Calculated properties

Q: What does B3LYP give for NiAs-type baria?
A: The calculated smallest direct gap is 4.261 eV.
As measured, BaO (NaCl type, Fm-3m) has a smallest direct gap of 3.98 eV (single crystal, 2 K, direct gap at X point).